Q: What does HSE06 on r2SCAN geometries give for an In atom (neighbours O at 2.08, 2.12, 2.13 and 2.25 Å; H at 1.76 Å; nearest metal In at 3.14 Å; 1.76 Å from the defect) at an O vacancy holding one H (charge +1; as H on metal; the missing O was bonded to 2 In and 1 Ga; nearest metals In at 1.8 Å, In at 2.2 Å, Ga at 2.8 Å, In at 3.2 Å and In at 3.6 Å) in amorphous indium gallium zinc oxide with an atomic ratio of In:Ga:Zn = 10:1:1 (remark: such values missed their lab check, which had only other elements; a learned potential made the glass)?
A: The quadrupole coupling C_Q of ¹¹⁵In is -292 MHz and the field-gradient asymmetry η is 0.64.

Q: What does HSE06 on r2SCAN geometries give for an In atom (bonded to 4 O and 1 H; to 5 O without the defect; 1.99 Å from the defect) at an O vacancy holding one H (charge +1; as H on metal; the missing O was bonded to 2 In and 2 Zn; nearest metals Zn at 1.9 Å, In at 2.1 Å, In at 2.2 Å, Zn at 2.3 Å and Zn at 3.0 Å) in amorphous InZnO_x (In/Zn = 1/1) (remark: such values missed their lab check, which had only other elements; a learned potential made the glass)?
A: The quadrupole coupling C_Q of ¹¹⁵In is -164 MHz.

Task: estimate the LAK on r2SCAN geometries result for an In atom (bonded to 5 O; to 6 O without the defect; 2.40 Å from the defect) at an O vacancy (charge +2; the missing O was bonded to 3 In; nearest metals In at 2.1 Å, In at 2.3 Å, In at 2.4 Å, In at 3.0 Å and In at 3.2 Å) in amorphous indium gallium zinc oxide with an atomic ratio of In:Ga:Zn = 5:1:6 (remark: such values missed their lab check, which had only other elements; a learned potential made the glass).
Answer: quadrupole coupling C_Q of ¹¹⁵In 197 MHz

Task: estimate the r²SCAN result for an In atom (bonded to 5 O; to 6 O without the defect; 2.45 Å from the defect) at an O vacancy holding two H (charge 0; as two H on metals; the missing O was bonded to 3 In and 1 Ga; nearest metals In at 2.1 Å, Ga at 2.2 Å, In at 2.3 Å, In at 2.4 Å and In at 3.3 Å) in amorphous In-Ga oxide (In:Ga = 3:1) (remark: such values missed their lab check, which had only other elements; a learned potential made the glass).
Answer: quadrupole coupling C_Q of ¹¹⁵In -236 MHz and field-gradient asymmetry η 0.65

Task: estimate the LAK on r2SCAN geometries result for an In atom (bonded to 6 O at 2.16 to 2.24 Å) in amorphous InZnO_x (In/Zn = 1/5) (defect-free, quenched sample 3) (remark: such values missed their lab check, which had only other elements; a learned potential made the glass).
Answer: quadrupole coupling C_Q of ¹¹⁵In 173 MHz

Q: What does LAK on r2SCAN geometries give for an In atom (bonded to 5 O; 3.07 Å from the defect) at an O vacancy holding one H (charge +1; as H on metal; the missing O was bonded to 1 In and 3 Zn; nearest metals Zn at 1.7 Å, Zn at 2.0 Å, Zn at 2.3 Å, In at 2.8 Å and In at 3.1 Å) in amorphous InZnO_x (In/Zn = 1/2) (remark: such values missed their lab check, which had only other elements; a learned potential made the glass; includes a lasting rearrangement of the glass; the sign means little, as η is near 1)?
A: The quadrupole coupling C_Q of ¹¹⁵In is 141 MHz.

Task: estimate the LAK on r2SCAN geometries result for an In atom (with a share of the trapped electrons; neighbours O at 2.09, 2.22, 2.28 and 2.32 Å; nearest metal In at 2.69 Å; 5.01 Å from the defect) at interstitial H (charge -1; as a hydroxyl; nearest metals Ga at 2.4 Å, Ga at 2.6 Å, In at 2.7 Å, Ga at 2.9 Å and In at 2.9 Å) in amorphous InGaO_x (In/Ga = 1/2) (remark: such values missed their lab check, which had only other elements; a learned potential made the glass; metals trap two of the electrons, and in HSE06 such forms are almost never as stable as charge +1; includes a lasting rearrangement of the glass).
Answer: quadrupole coupling C_Q of ¹¹⁵In -375 MHz and field-gradient asymmetry η 0.43

Q: What does LAK on r2SCAN geometries give for an In atom (bonded to 5 O; to 6 O without the defect; 2.59 Å from the defect) at an O vacancy (charge +2; the missing O was bonded to 2 In, 1 Ga and 1 Zn; nearest metals In at 1.9 Å, Ga at 2.0 Å, In at 2.6 Å, In at 2.9 Å and Zn at 3.2 Å) in amorphous In-Ga-Zn oxide (In:Ga:Zn = 3:1:2) (remark: such values missed their lab check, which had only other elements; a learned potential made the glass; includes a lasting rearrangement of the glass)?
A: The quadrupole coupling C_Q of ¹¹⁵In is -267 MHz.